Computed values

* Sc₂O₂Se (space group #11), Cr-for-Sc substitution: derived from HSE06, and from the study of a defect (r2SCAN, against HSE06's band edges) distance of Cr's acceptor level from the nearer band edge 1.18 eV
* Au₃ScO₆ (space group #166), Cr-for-Au substitution: derived from HSE06, and from the study of a defect (r2SCAN, against HSE06's band edges) distance of Cr's acceptor level from the nearer band edge 0.64 eV